DFT results

At the PBEsol level, the (100) surface of CsRbPdSe2 (Imm2) (15.3 Å film) shows a surface energy of 0.66 J/m2.

At the HSEsol level, the (110) surface of Mg5AgIn4 (P4/mmm) (9.2 Å film) (remark: doubtful: it includes the strain energy of another functional's geometry) shows a surface energy of 0.75 J/m2.

According to HSE06, a (11-20)-oriented surface of rubidium bisulfide (RbHS) (R3m) (thickness t = 15.5 Å) has a surface energy of 0.18 J/m2.

According to MACE-MPA-0 (machine-learned potential), the (110) surface of HfZrMoIr (F-43m) (9.2 Å film) has a surface energy of 2.18 J/m2.

According to PET-OMat-S (machine-learned potential), a (001)-oriented surface of SrPdIn (Pnma) (thickness t = 12.7 Å) has a surface energy of 0.68 J/m2.

According to MACE-MPA-0 (machine-learned potential), a (001)-oriented surface of scheelite-type gadolinium orthovanadate (thickness t = 5.6 Å) has a surface energy of 0.66 J/m2.

At the r2SCAN level, a (010)-oriented surface of Ga<sub>3</sub>Al<sub>2</sub>As<sub>4</sub>Sb (Cm) (thickness t = 6.1 Å) shows a surface energy of 0.76 J/m2.

At the HSE06 level, the (010) surface of alpha-RuP4 (P21/c) (11.6 Å film) shows a surface energy of 1.95 J/m2.

At the PBEsol level, the (100) surface of RbSrSb (P4/nmm) (14.0 Å film) shows a surface energy of 0.39 J/m2.

At the PET-OMat-S (machine-learned potential) level, the (110) surface of LaCu2F6 (C2/m) (11.1 Å film) shows a surface energy of 0.28 J/m2.

At the rev-vdW-DF2 level, a (0001)-oriented surface of Rh<sub>3</sub>Pt (P6<sub>3</sub>/mmc) (thickness t = 6.6 Å) (remark: doubtful: it includes the strain energy of another functional's geometry) shows a surface energy of 2.19 J/m2.

At the SOGGA level, a (110)-oriented surface of copper antimony disulphide (CuSbS<sub>2</sub>) (C2/c) (thickness t = 9.8 Å) (remark: doubtful: it includes the strain energy of another functional's geometry) shows a surface energy of 0.04 J/m2.

According to r2SCAN, a (001)-oriented surface of ordered Ga<sub>0.4</sub>Al<sub>0.6</sub>N (I4/mmm) (thickness t = 10.3 Å) has a surface energy of 1.57 J/m2.

According to PBEsol, a (100)-oriented surface of Co<sub>3</sub>Pt (I4/mmm) (thickness t = 7.2 Å) has a surface energy of 2.72 J/m2.

At the HSE06 level, a (001)-oriented surface of Nb<sub>3</sub>N (Pnma) (thickness t = 8.1 Å) (remark: doubtful: it includes the strain energy of another functional's geometry) shows a surface energy of 2.84 J/m2.

At the PBEsol level, a (100)-oriented surface of NbNiAl<sub>2</sub> (I-4m2) (thickness t = 3.8 Å) shows a surface energy of 1.90 J/m2.

At the MACE-MPA-0+D3(BJ) (machine-learned potential) level, a (100)-oriented surface of Li<sub>2</sub>AgAsS<sub>4</sub> (I-42m) (thickness t = 11.1 Å) shows a surface energy of 0.70 J/m2.

According to LDA, a (100)-oriented surface of β′-TiCu<sub>4</sub> (thickness t = 8.7 Å) (remark: doubtful: it includes the strain energy of another functional's geometry) has a surface energy of 2.50 J/m2.

At the MACE-MPA-0 (machine-learned potential) level, a (100)-oriented surface of MgCd<sub>2</sub>S<sub>2</sub>Se (Imm2) (thickness t = 10.4 Å) shows a surface energy of 0.37 J/m2.

According to PBEsol, the (100) surface of Hf4Rh3Zn (I4/mmm) (4.6 Å film) has a surface energy of 1.69 J/m2.

According to MACE-MPA-0 (machine-learned potential), a (10-10)-oriented surface of K<sub>2</sub>Mg<sub>2</sub>Si<sub>2</sub>O<sub>7</sub> (P-31m) (thickness t = 13.2 Å) has a surface energy of 0.61 J/m2.

According to r2SCAN, a (001)-oriented surface of Pt<sub>8</sub>PdAl<sub>2</sub> (C2/m) (thickness t = 5.9 Å) has a surface energy of 1.86 J/m2.

At the HSE06 level, the (100) facet of Zr2TiRuN4 (P21/m) (10.2 Å film) (remark: doubtful: it includes the strain energy of another functional's geometry) shows a surface energy of 2.42 J/m2.

According to HSE03, a (100)-oriented surface of NiNbO<sub>4</sub> (C2/m) (thickness t = 11.4 Å) (remark: doubtful: it includes the strain energy of another functional's geometry) has a surface energy of 0.91 J/m2.

At the BEEF-vdW level, a (11-20)-oriented surface of Ti<sub>2</sub>NbAl<sub>3</sub> (P-3m1) (thickness t = 9.0 Å) (remark: doubtful: it includes the strain energy of another functional's geometry) shows a surface energy of 1.72 J/m2.

According to HSE06, a (100)-oriented surface of La<sub>4</sub>CoTe<sub>2</sub> (I4/mmm) (thickness t = 9.7 Å) (remark: doubtful: it includes the strain energy of another functional's geometry) has a surface energy of 0.54 J/m2.

At the PBEsol level, a (110)-oriented surface of Ru<sub>4</sub>FeGa<sub>5</sub> (P4/mmm) (thickness t = 4.2 Å) shows a surface energy of 1.91 J/m2.

At the HSE06 level, a (10-10)-oriented surface of Al<sub>3</sub>As<sub>2</sub>Sb (P6<sub>3</sub>mc) (thickness t = 10.7 Å) shows a surface energy of 0.59 J/m2.

At the r2SCAN level, the (110) surface of TiPtAu (I4mm) (4.7 Å film) shows a surface energy of 1.49 J/m2.

According to SevenNet-0 (machine-learned potential), the (100) surface of MgSnP (P4/nmm) (8.8 Å film) has a surface energy of 0.41 J/m2.

At the r²SCAN+rVV10 level, a (100)-oriented surface of NbNiGe (Pnma) (thickness t = 12.5 Å) shows a surface energy of 3.02 J/m2.

According to r2SCAN, a (311)-oriented surface of L12 VIr<sub>3</sub> (thickness t = 5.7 Å) has a surface energy of 3.45 J/m2.